Q: What does LDA give for Ga2SbSe (P4/mmm)?
A: The lowest optical phonon at the zone centre (negative if imaginary) is -55.85 cm⁻¹.

Q: What does r2SCAN give for B-Ta2O5 (C2/c) ((001) in-plane biaxial strain of -1%)?
A: The lowest optical phonon at the zone centre (negative if imaginary) is 84.31 cm⁻¹, the mean electronic relative permittivity is 5.125 and the long-wavelength refractive index (mean over directions) is 2.264.
As measured, unstrained Ta2O5 (phase not stated) has an electronic permittivity of 4.84 (refractive index squared) and a refractive index of 2.28 (at 400 nm).

Task: estimate the PET-MAD-S 1.6 (machine-learned potential) result for Zr6PdSi2 (P-62m).
Answer: lowest optical phonon at the zone centre (negative if imaginary) 105.3 cm⁻¹

Q: What does HSE03 give for L12 Fe3Ga ((001) in-plane biaxial strain of -1%)?
A: The lowest optical phonon at the zone centre (negative if imaginary) is 179.2 cm⁻¹.

Q: What does r2SCAN give for Si5C2Ge3 (R3m) (at a pressure of 4 GPa)?
A: The lowest optical phonon at the zone centre (negative if imaginary) is 67.27 cm⁻¹.

Q: What does rVV10 give for CaTlSeCl (R3m) (lattice parameters set to CaTlSeBr values)?
A: The lowest optical phonon at the zone centre (negative if imaginary) is 53.98 cm⁻¹.

Q: What does r2SCAN give for FeRhCoSi (F-43m) (-1% uniaxial strain along [001])?
A: The lowest optical phonon at the zone centre (negative if imaginary) is 214.3 cm⁻¹.

Q: What does PBEsol give for Rb2BaPtO4 (I-4m2) (on the lattice of K2BaPtO4)?
A: The lowest optical phonon at the zone centre (negative if imaginary) is 45.29 cm⁻¹.

Q: What does PBEsol give for BaCaCu2Zn2 (P-3m1)?
A: The lowest optical phonon at the zone centre (negative if imaginary) is 59.86 cm⁻¹.

Task: estimate the r2SCAN result for Pd8TeS (P-4) ((001) in-plane biaxial strain of -1.6%).
Answer: lowest optical phonon at the zone centre (negative if imaginary) 61.30 cm⁻¹

Task: estimate the PET-OMat-S (machine-learned potential) result for SrMnRuP2 (I-4m2) (remark: not the ground state).
Answer: lowest optical phonon at the zone centre (negative if imaginary) 99.80 cm⁻¹

Q: What does r2SCAN give for CsRbNa2BrCl3 (Cm)?
A: The lowest optical phonon at the zone centre (negative if imaginary) is 51.84 cm⁻¹.

Q: What does PET-OMat-S (machine-learned potential) give for TiIr4Al3 (I4/mmm)?
A: The lowest optical phonon at the zone centre (negative if imaginary) is 79.25 cm⁻¹.

Task: estimate the r2SCAN result for ilmenite CdSnO3 (R-3) ((10-10) in-plane biaxial strain of +2.4%).
Answer: lowest optical phonon at the zone centre (negative if imaginary) 99.38 cm⁻¹, mean electronic relative permittivity 4.390 and long-wavelength refractive index (mean over directions) 2.095

Task: estimate the r2SCAN+D3(BJ) result for Zr3TiSe2Te6 (P2/m).
Answer: lowest optical phonon at the zone centre (negative if imaginary) 40.42 cm⁻¹

Task: estimate the r2SCAN result for InTaO4 (C2/m).
Answer: lowest optical phonon at the zone centre (negative if imaginary) 69.04 cm⁻¹, mean lattice thermal conductivity at 300 K 6.851 W/(m K) and mean lattice thermal conductivity at 300 K with a single isotope of each element 6.855 W/(m K)